* clean strained-Ge (001) surface (2×1, −3.0% in-plane strain), neutral Bi atom on Ge's site, 1.20 nm² cell: rev-vdW-DF2//r2SCAN+rVV10 (remark: r2SCAN+rVV10 missed its lab check; includes a rearrangement of the surface) E_seg(9→1), top layer, negative = favourable -2.22 eV, segregation energy from the ninth to the third atomic layer (under a dimer row), negative if favourable -0.50 eV
* 2×1-reconstructed, hydrogen-passivated silicon (001) surface under −3.0% epitaxial strain, neutral In atom on Si's site, 2.22 nm² cell: rev-vdW-DF2//r2SCAN+rVV10 (remark: r2SCAN+rVV10 missed its lab check) segregation energy from the ninth atomic layer to the top atomic layer (negative if favourable) -0.58 eV, energy to move the atom from the ninth to the second atomic layer, negative if favourable -0.25 eV, segregation energy from the ninth atomic layer to the third atomic layer (between the dimer rows), negative if favorable -0.37 eV, segregation energy from the ninth atomic layer to the third atomic layer (under a dimer row), negative if favorable 0.02 eV, E(layer 4, between dimer rows) − E(layer 9), negative if favorable -0.25 eV, E_seg (9th → 4th atomic layer, beneath a dimer row), negative when favorable 0.22 eV
* clean diamond(001)-2×1, neutral Sn atom on C's site, 1.01 nm² cell: RPBE//r2SCAN+rVV10 (remark: r2SCAN+rVV10 missed its lab check; a structure isn't fully relaxed; includes a rearrangement of the surface; its electronic state is in doubt) E_seg(9→1), top layer, negative = favourable -12.91 eV
* H-passivated diamond(001) (2×1), neutral S atom on C's site, 1.01 nm² cell: RPBE//r2SCAN+rVV10 (remark: r2SCAN+rVV10 missed its lab check; a carrier lies partly on the slab's underside; its electronic state is in doubt) E_seg(9→1), top layer, negative = favourable -7.20 eV, segregation energy from the ninth to the third atomic layer (between the dimer rows), negative if favourable -2.06 eV, layer-9-to-layer-4 segregation energy, inter-row position, negative values favour segregation -1.43 eV, E_seg(9→4), site below a dimer row, negative = favourable 0.08 eV, energy change on moving the atom from the ninth to the sixth layer -0.26 eV, E_seg(L9→L1), that site's H going to ½ H2(g), negative if favourable -7.52 eV